r2SCAN meta-GGA gives SrMgGa [P4/nmm] a formation enthalpy of -0.38 eV per atom.
r2SCAN+rVV10 gives Pb2SnTeSe2 [P-3m1] a formation enthalpy of -0.52 eV per atom.
r2SCAN meta-GGA gives TiTa2SnH2 [Pmmm] a mass per unit volume of 11.31 g/cm³, an E_hull (compound itself excluded from the hull) of 60 meV per atom, a cohesive energy of 5.00 eV per atom and a N(EF) of 0.21 per eV per atom.
r2SCAN meta-GGA predicts that YCdTe [P4/nmm] has a magnetization M of 0.00 μ_B/atom.